DFT results

NaSn2P3 (Cmc2_1)
functional: r²SCAN
ρ_calc: 3.61 g/cm³
cohesive energy: 3.10 eV atom⁻¹

Pb2PtO4 (Pbam)
functional: r2SCAN+rVV10
ρ_calc: 10.13 g/cm³
energy relative to the most stable decomposition products: 14 meV/atom
cohesive energy: 4.40 eV atom⁻¹

SrPd2Zn2 (I4/mmm)
functional: r2SCAN+rVV10
ρ_calc: 7.39 g/cm³
energy relative to the most stable decomposition products: 21 meV/atom
cohesive energy: 3.41 eV atom⁻¹
N(EF): 0.33 per eV per atom

Pb31VSe32 (Pm-3m)
functional: LDA
ρ_calc: 8.57 g/cm³
energy relative to the most stable decomposition products: 30 meV/atom
N(EF): 0.19 per eV per atom

TaGa (P4/mmm)
functional: r²SCAN
ρ_calc: 12.78 g/cm³
energy relative to the most stable decomposition products: 169 meV/atom
cohesive energy: 5.55 eV atom⁻¹
N(EF): 0.40 per eV per atom

LaTaO4 (C2/c)
functional: r²SCAN
ρ_calc: 7.69 g/cm³
energy relative to the most stable decomposition products: -50 meV/atom
cohesive energy: 7.39 eV atom⁻¹

alpha-SnS
functional: r2SCAN+rVV10
ρ_calc: 5.10 g/cm³
energy relative to the most stable decomposition products: -87 meV/atom
cohesive energy: 3.79 eV atom⁻¹
experiment: density = 5.08 g/cm³ (orthorhombic), cohesive energy = 682 kJ/mol (heats of formation)

Li3Be2PbAs (P-4m2), spin-paired calculation
functional: r²SCAN
ρ_calc: 5.03 g/cm³
cohesive energy: 2.78 eV atom⁻¹